PBE run on AgFeC2O6 in R-3, -3% uniaxial strain parallel to [0001] (remark: not the ground state) finished: min. optical phonon freq. at Γ (imag. as negative) = 100.1 1/cm
PBEsol run on YGaN2 in R-3m finished: min. optical phonon freq. at Γ (imag. as negative) = 89.01 1/cm
PET-OMAD-S (machine-learned potential) run on TaTi3Si3Ge in Pm finished: min. optical phonon freq. at Γ (imag. as negative) = -34.56 1/cm
GFN1-xTB (tight binding) run on ordered Cd0.5Zn0.5Ga2O4 in F-43m finished: min. optical phonon freq. at Γ (imag. as negative) = 72.61 1/cm
SevenNet-l3i5 (machine-learned potential) run on InScO3 in P3m1 finished: min. optical phonon freq. at Γ (imag. as negative) = 124.3 1/cm
MACE-MPA-0 (machine-learned potential) run on Cd2SnMgO4 in P4mm finished: min. optical phonon freq. at Γ (imag. as negative) = -142.1 1/cm
SevenNet-0 (machine-learned potential) run on wurtzite GaN, P = 5 GPa finished: min. optical phonon freq. at Γ (imag. as negative) = 133.6 1/cm
PET-OMAD-S (machine-learned potential) run on Re2Zn in I4/mmm, fixed Re2Al cell finished: min. optical phonon freq. at Γ (imag. as negative) = 175.4 1/cm
CHGNet 0.3.0 (machine-learned potential) run on TiBiSc2O6 in R3 finished: min. optical phonon freq. at Γ (imag. as negative) = 92.80 1/cm
PBE run on ScAsSe2Te, sheet (remark: doubtful: differences from other cells or methods may come from unequal k-meshes, smearings or other settings) finished: min. optical phonon freq. at Γ (imag. as negative) = 49.73 1/cm
rVV10 run on graphite (C) in P63/mmc, biaxial ε_∥ = +1%, (0001) plane (remark: doubtful) finished: min. optical phonon freq. at Γ (imag. as negative) = 34.77 1/cm
BLYP run on RbBiO3 in Pm-3m finished: min. optical phonon freq. at Γ (imag. as negative) = 73.88 1/cm